Calculated properties

compound; theory; remark; ΔVt [V]
amorphous SiO2/largely crystalline HfO2 with a layer of Al oxide; DFT (r2SCAN); a learned potential made the glass; 0.183